formula & space group & system & functional & remark & result \\
\hline
4H-SiC & - & Fe substituting for Si (Fe_Si), 4H polytype, charge -1, spin 5/2, on the hexagonal site of Si, about C3v symmetry, nucleus: Si with 4 C at 1.85 to 1.90 Å, 3.08 Å from the atom with the most spin, mean of 3 alike & DD-PBE0 on HSE06 geometries & - & site spin magnetisation (Voronoi-cell integration) 0.022 electrons \\
diamond cubic Si & Fd-3m, cubic & Ta interstitial (Ta_i), charge +1, spin 1, about C3v symmetry, nucleus: Si with 4 Si at 2.35 to 2.36 Å, 4.52 Å from the atom with the most spin, mean of 3 alike & HSE06 & the ground state is unsure; sensitive to the k-mesh & site spin magnetisation (Voronoi-cell integration) 0.004 electrons; local s-channel spin population (PAW-sphere projection) -0.001 electrons; Np↑ − Np↓ in the atom's PAW sphere -0.004 electrons; d-orbital spin population in the atom's PAW sphere 0.002 electrons \\
α-quartz SiO2 & P3_221, trigonal & defect pair of the F interstitial and Ge substituting for Si (F_i–Ge_Si), charge 0, spin 1/2, about C1 symmetry, nucleus: F with 1 Ge at 1.82 Å and 1 O at 2.02 Å, part of the defect, 2.02 Å from the atom with the most spin & PBEsol on HSE06 geometries & HSE06, which gave the structure, may spread the hole too far & site spin magnetisation (Voronoi-cell integration) 0.267 electrons \\
β-Si3N4 & P63/m & P on Si's site next to a vacancy of N, charge -1, spin 1/2, on the N site with 3 Si at a mean 1.74 Å, about C1 symmetry, nucleus: Si with 3 N at 1.80 to 1.81 Å, 2.69 Å from the atom with the most spin & r2SCAN on HSE06 geometries & this charge is never the stable one & site spin magnetisation (Voronoi-cell integration) 0.200 electrons \\